Computed values

CdAl2SnO6 [P-3m1], +2% biaxial strain in the (0001) plane, other dimensions held / r2SCAN+D3(BJ) / total energy per atom referenced to zero strain 10.73 meV atom⁻¹ / average in-plane stress (tensile positive) 7.556 GPa
YUO4 [I4_1/amd] / PBEsol+SOC (remark: doubtful) / net magnetic moment μ 0.1 Bohr magnetons per atom
K2BaIrO4 [I-4m2], +1% biaxial strain in the (001) plane / GGA-PBEsol / V/N 17 Å^3/atom
lithium persulfide (LiS) [P6_3/mmc], +4.5% biaxial strain in the (0001) plane / PET-OMat-S (machine-learned potential) / total energy per atom referenced to zero strain 17.21 meV atom⁻¹ / average in-plane stress (tensile positive) 3.564 GPa
C12H14N2O2Se4 [P2_1/c] / HSE06+D3 / theoretical energy gap 1.8 eV
MnCo8 [I4/mmm] / SevenNet-l3i5 (machine-learned potential) / ΔH_f 0.0 eV atom⁻¹
L12 TiPd3, +2.4% biaxial strain in the (111) plane, other dimensions held / mBEEF (remark: doubtful: the average over energy may be far from the value at the Fermi level itself, and can even change the other way) / electronic density of states near the Fermi level (within about 0.2 eV) 0.457 states/eV per atom / Fermi velocity averaged over the Fermi surface 2.339 10⁵ m/s
Y3MnAl3SiGe [P-6], spins alternating (0001) planes / HSE / theoretical energy gap 0.0 eV
Mo2ZnC [R3m] / GGA-PBEsol / V/N 13 Å^3/atom
BiMoN3 [Ama2] / SCAN / harmonic mean of the directional hole effective masses 0.445 m₀
Sc2Zr3Co2 [C2/m], at 1.5 GPa / r²SCAN / longest Zr–neighbour distance in the first coordination sphere 2.764 Å / relative change in volume ΔV/V_0 -1.524 %
Cu3Ag [Pmm2] / HSE / ΔH_f 0.1 eV atom⁻¹